| Crystal | Case | Theory | θ_max(F–S–F) [deg] |
|---|---|---|---|
| gaseous SF5Cl⁺ | doublet, cation of: chloropentafluorosulfur | ωB97X-D3(BJ) | 165 |